Computed values

Calculations on an O atom (bonded to 1 In, 1 Ga and 1 Zn; 3.07 Å from the defect) at an O vacancy holding one H (charge -1; as H on metal; the missing O was bonded to 1 In and 3 Zn; nearest metals In at 1.4 Å, Zn at 2.2 Å, Zn at 2.4 Å, Zn at 3.0 Å and In at 3.2 Å) in InGaZnO4 in the amorphous phase with LAK on r2SCAN geometries (remark: such values missed their lab check; a learned potential made the glass; metals trap two of the electrons, and in HSE06 such forms are almost never as stable as charge +1; includes a lasting rearrangement of the glass) yield a ¹⁷O quadrupole coupling constant (C_Q) of 5.69 MHz.

Calculations on an O atom (bonded to 1 Ga and 2 Zn; 2.60 Å from the defect) at an O vacancy holding two H (charge +2; as one H on metal and a hydroxyl; the missing O was bonded to 1 In, 1 Ga and 2 Zn; nearest metals Ga at 1.9 Å, Zn at 2.0 Å, Zn at 2.2 Å, In at 3.1 Å and Ga at 3.5 Å) in a-InGaZnO (In:Ga:Zn = 1:3:6) with HSE06 on r2SCAN geometries (remark: such values missed their lab check; a learned potential made the glass; the sign means little, as η is near 1) yield a ¹⁷O quadrupole coupling constant (C_Q) of 3.05 MHz.

Calculations on an O atom (bonded to 3 In at 1.99 to 2.11 Å) in amorphous In2O3 (defect-free, quenched sample 3) with r2SCAN with semicore states (remark: such values missed their lab check; a learned potential made the glass) yield a ¹⁷O quadrupole coupling constant (C_Q) of 5.04 MHz.

Calculations on an O atom (bonded to 2 In and 1 Zn; 2.67 Å from the defect) at an O vacancy (charge +2; the missing O was bonded to 4 In; nearest metals In at 2.3 Å, In at 2.3 Å, In at 2.6 Å, In at 2.6 Å and In at 3.3 Å) in a-InGaZnO (In:Ga:Zn = 4:2:3) with DFT (r2SCAN) (remark: such values missed their lab check; a learned potential made the glass) yield a ¹⁷O quadrupole coupling constant (C_Q) of 5.27 MHz and a quadrupole asymmetry parameter η of 0.17.